First-principles data

r2SCAN run on •N≡Ga3 dangling bond with an added Cl, near the interface of Si₃N₄ on polar-face Al₀.₂₅Ga₀.₇₅N, 1.0 Å inside Al₀.₂₅Ga₀.₇₅N from interface 2, Si₃N₄/Al₀.₂₅Ga₀.₇₅N on the (000-1) N face (remark: one site in one model; shallow levels aren't counted; a lower structure may be missing; the passivant also bonds to other atoms; the passivant doesn't stay bonded at the defect; the defect moves or rebonds away from this site) finished: charge state with minimum formation energy at the Al₀.₂₅Ga₀.₇₅N VBM = 1 e, thermodynamically stable charge state at EF = E_CBM in Al₀.₂₅Ga₀.₇₅N = -2 e
HSE06 run on (V_N + 2F) defect near the interface of Al₂O₃ with the Al₀.₂₅Ga₀.₇₅N(0001) substrate, 1.5 Å inside Al₀.₂₅Ga₀.₇₅N from interface 1, Al₂O₃/Al₀.₂₅Ga₀.₇₅N on the (0001) Ga face (remark: one site in one model; shallow levels aren't counted; includes a wider rearrangement of the stack) finished: charge state with minimum formation energy at the Al₀.₂₅Ga₀.₇₅N VBM = 1 e, thermodynamically stable charge state at EF = E_CBM in Al₀.₂₅Ga₀.₇₅N = -1 e
r2SCAN run on interstitial H near the interface of SiO2 on the polar faces of Al0.25Ga0.75N, 2.6 Å into the Al0.25Ga0.75N from interface 2, the N face, (000-1), of Al0.25Ga0.75N against SiO2, bonded to 1 N at charge +1, bonded to 3 Al at charge -1 (remark: one site in one model; shallow levels aren't counted; its depth differs with its charge) finished: charge state with minimum formation energy at the Al₀.₂₅Ga₀.₇₅N VBM = 1 e, thermodynamically stable charge state at EF = E_CBM in Al₀.₂₅Ga₀.₇₅N = -1 e